Simulation summary

amorphous In-Ga-Zn oxide (In:Ga:Zn = 10:1:1), O atom (bonded to 3 In and 1 Ga; 2.77 Å from the defect) at an O vacancy (charge 0; the missing O was bonded to 4 In; nearest metals In at 1.7 Å, In at 2.3 Å, In at 2.6 Å, In at 2.7 Å and Ga at 3.4 Å) / LAK on r2SCAN geometries (remark: such values missed their lab check; a learned potential made the glass; it may ionize in a larger cell) / NQCC C_Q for ¹⁷O 2.28 MHz
anatase titania, missing titanium atom (v$_\text{Ti}$), charge 0, spin 1, about C1 symmetry, nucleus: Ti with 6 O at 1.77 to 2.47 Å, 3.36 Å from the atom with the most spin / HSE06 hybrid DFT (remark: the state is in doubt) / ⁴⁷Ti hyperfine matrix eigenvalue with the smallest absolute value 0.45 MHz / principal value of A(⁴⁷Ti) with the second-largest magnitude 0.47 MHz / principal titanium-47 hyperfine parameter of greatest magnitude -0.85 MHz / core-polarization contribution to the ⁴⁷Ti isotropic hyperfine coupling 0.01 MHz